The reaction Hhfac → hfac* + H* (by O-H scission; Hhfac = hexafluoroacetylacetone (enol)) on bare Mo(110) (1.12 nm² cell) was studied in rev-vdW-DF2//r2SCAN+rVV10 (remark: not checked against measurements), where its annealed-surface reaction energy, separated reactants to adsorbed products equals -4.47 eV.